WSTe (space group R3m), at 1 GPa / TASK / CBM effective mass 0.42 m_0